Computed values

1. a-InGaZnO (In:Ga:Zn = 1:3:6), O atom (bonded to 2 Ga and 2 Zn; 3.18 Å from the defect) at an O vacancy holding two H (charge +2; as one H on metal and a hydroxyl; the missing O was bonded to 2 Ga and 1 Zn; nearest metals Ga at 1.8 Å, Ga at 1.9 Å, Zn at 2.6 Å, Zn at 3.2 Å and Ga at 3.4 Å): HSE06 on r2SCAN geometries (remark: such values missed their lab check; a learned potential made the glass) ¹⁷O C_Q 2.45 MHz
2. a-InGaO (In:Ga = 2:1), O atom (bonded to 3 In; 2.79 Å from the defect) at an O vacancy holding one H (charge -1; as H on metal; the missing O was bonded to 2 In and 1 Ga; nearest metals Ga at 1.9 Å, In at 2.2 Å, In at 2.3 Å, In at 3.0 Å and In at 3.6 Å): HSE06 on r2SCAN geometries (remark: such values missed their lab check; a learned potential made the glass; it may ionize in a larger cell; metals trap two of the electrons, and in HSE06 such forms are almost never as stable as charge +1; includes a lasting rearrangement of the glass) ¹⁷O C_Q 5.74 MHz
3. a-InZnO (In:Zn = 1:2), O atom (bonded to 2 In and 2 Zn; to 2 In and 3 Zn without the defect; 3.41 Å from the defect) at an O vacancy holding two H (charge 0; as two H on metals; the missing O was bonded to 2 In and 2 Zn; nearest metals In at 2.1 Å, Zn at 2.2 Å, Zn at 2.4 Å, In at 2.8 Å and Zn at 3.0 Å): r2SCAN meta-GGA (remark: such values missed their lab check; a learned potential made the glass; includes a lasting rearrangement of the glass) ¹⁷O C_Q 1.71 MHz, electric field gradient asymmetry parameter 0.37
4. a-InGaZnO (In:Ga:Zn = 1:2:1), O atom (bonded to 1 In and 2 Ga; 3.58 Å from the defect) at an O vacancy holding one H (charge +1; as H on metal; the missing O was bonded to 1 In, 1 Ga and 1 Zn; nearest metals Zn at 2.0 Å, Ga at 2.0 Å, In at 2.9 Å, Ga at 3.1 Å and Ga at 3.2 Å): HSE06 on r2SCAN geometries (remark: such values missed their lab check; a learned potential made the glass; the sign means little, as η is near 1) ¹⁷O C_Q -3.94 MHz
5. a-InGaO (In:Ga = 1:2), O atom (bonded to 1 In and 2 Ga; 3.94 Å from the defect) at an O vacancy (charge +2; the missing O was bonded to 1 In and 2 Ga; nearest metals In at 2.4 Å, Ga at 2.5 Å, Ga at 2.6 Å, Ga at 2.8 Å and Ga at 3.2 Å): LAK on r2SCAN geometries (remark: such values missed their lab check; a learned potential made the glass; includes a lasting rearrangement of the glass) ¹⁷O C_Q 4.91 MHz
6. a-GaZnO (Ga:Zn = 5:1), O atom (bonded to 3 Ga; 3.61 Å from the defect) at interstitial H (charge -1; as a hydroxyl; nearest metals Ga at 2.4 Å, Ga at 2.5 Å, Ga at 2.8 Å, Ga at 3.0 Å and Ga at 3.2 Å): LAK on r2SCAN geometries (remark: such values missed their lab check; a learned potential made the glass; metals trap two of the electrons; includes a lasting rearrangement of the glass) ¹⁷O C_Q 4.90 MHz
7. a-InGaO (In:Ga = 1:1), O atom (bonded to 1 In and 2 Ga; 2.13 Å from the defect) at interstitial H (charge -1; as a hydroxyl; nearest metals Ga at 2.6 Å, In at 2.7 Å, In at 2.9 Å, In at 2.9 Å and Ga at 2.9 Å): r2SCAN meta-GGA (remark: such values missed their lab check; a learned potential made the glass; metals trap two of the electrons, and in HSE06 such forms are almost never as stable as charge +1) ¹⁷O C_Q 3.72 MHz, electric field gradient asymmetry parameter 0.34
8. a-InGaZnO (In:Ga:Zn = 1:4:1), O atom (bonded to 1 Ga and 2 Zn at 1.78 to 2.02 Å), pristine, quenched model 5: r2SCAN meta-GGA (remark: such values missed their lab check; a learned potential made the glass) ¹⁷O C_Q 5.24 MHz, electric field gradient asymmetry parameter 0.81
9. a-InGaZnO (In:Ga:Zn = 2:3:1), O atom (bonded to 3 Ga; 2.85 Å from the defect) at an O vacancy (charge +2; the missing O was bonded to 2 In and 2 Ga; nearest metals Ga at 2.1 Å, In at 2.3 Å, Ga at 2.4 Å, In at 2.7 Å and Ga at 3.3 Å): r2SCAN meta-GGA (remark: such values missed their lab check; a learned potential made the glass) ¹⁷O C_Q 6.13 MHz, electric field gradient asymmetry parameter 0.53
10. amorphous Ga-Zn oxide (Ga:Zn = 2:1), O atom (bonded to 2 Ga and 1 Zn at 1.82 to 2.05 Å) (the higher in coupling of 2 such), defect-free, quenched sample 4: r2SCAN meta-GGA (remark: such values missed their lab check; a learned potential made the glass; the sign means little, as η is near 1) ¹⁷O C_Q 5.01 MHz, electric field gradient asymmetry parameter 0.97
11. a-InGaO (In:Ga = 1:5), O atom (bonded to 1 In and 2 Ga; 2.16 Å from the defect) at interstitial H (charge -1; as H on metal; nearest metals Ga at 1.5 Å, Ga at 2.2 Å, Ga at 2.6 Å, Ga at 3.2 Å and Ga at 3.3 Å): HSE06 on r2SCAN geometries (remark: such values missed their lab check; a learned potential made the glass; usually not the lowest form at this charge) ¹⁷O C_Q 6.10 MHz
12. a-GaZnO (Ga:Zn = 1:1), O atom (bonded to 2 Ga and 2 Zn; 3.75 Å from the defect) at interstitial H (charge +1; as a hydroxyl; nearest metals Ga at 2.3 Å, Zn at 2.4 Å, Zn at 2.5 Å, Ga at 2.7 Å and Ga at 2.8 Å): r2SCAN meta-GGA (remark: such values missed their lab check; a learned potential made the glass; the sign means little, as η is near 1) ¹⁷O C_Q -3.61 MHz, electric field gradient asymmetry parameter 0.96
13. a-InGaZnO (In:Ga:Zn = 2:1:3), O atom (bonded to 1 In, 1 Ga and 2 Zn at 1.84 to 2.22 Å), pristine, quenched model 6: r2SCAN meta-GGA (remark: such values missed their lab check; a learned potential made the glass) ¹⁷O C_Q -2.44 MHz, electric field gradient asymmetry parameter 0.60
14. amorphous form of InGaZnO4, O atom (bonded to 2 In and 2 Zn; to 2 In and 1 Zn without the defect; 2.60 Å from the defect) at an O vacancy holding two H (charge 0; as one H on metal and a hydroxyl; the missing O was bonded to 3 In; nearest metals In at 2.0 Å, In at 2.2 Å, In at 2.3 Å, Zn at 3.0 Å and In at 3.2 Å): r2SCAN meta-GGA (remark: such values missed their lab check; a learned potential made the glass; includes a lasting rearrangement of the glass) ¹⁷O C_Q 2.76 MHz, electric field gradient asymmetry parameter 0.57
15. a-InGaZnO (In:Ga:Zn = 3:2:1), O atom (neighbours Ga at 1.88 Å (which has 4 O), Zn at 1.95 Å (4 O), In at 2.24 Å (5 O); 3.81 Å from the defect) at an O vacancy holding one H (charge -1; as H on metal; the missing O was bonded to 4 In; nearest metals In at 1.9 Å, In at 2.1 Å, In at 2.4 Å, In at 2.9 Å and Ga at 3.5 Å): HSE06 on r2SCAN geometries (remark: such values missed their lab check; a learned potential made the glass; it may ionize in a larger cell; metals trap two of the electrons, and in HSE06 such forms are almost never as stable as charge +1) ¹⁷O C_Q 6.28 MHz, electric field gradient asymmetry parameter 0.63
16. amorphous form of Ga2O3, O atom (bonded to 3 Ga; 3.03 Å from the defect) at an O vacancy holding two H (charge +2; as one H on metal and a hydroxyl; the missing O was bonded to 3 Ga; nearest metals Ga at 1.8 Å, Ga at 1.8 Å, Ga at 2.3 Å, Ga at 2.9 Å and Ga at 3.3 Å): LAK on r2SCAN geometries (remark: such values missed their lab check; a learned potential made the glass) ¹⁷O C_Q 5.22 MHz